Computed values

* CuLa3Si2 (Pnma), (100) surface plane: r2SCAN+rVV10 surface energy 1.08 J/m²
* L11 CuPt (R-3m): r2SCAN meta-GGA density 15.79 g/cm³, energy above competing phases -25 meV/atom, cohesive energy 4.96 eV/atom, states at Fermi level 0.38 per eV per atom; vs measured: CuPt (hongshiite, R-3m): density = 15.75 g/cm³
* ScNiSi (Pnma): r2SCAN meta-GGA surface energy of the lowest termination of the easiest face 1.51 J/m², work function of the lowest termination of the easiest face 3.34 eV
* Au2HgGeTe2Se2 (C2): r2SCAN+rVV10 magnetic moment 0.00 μB per atom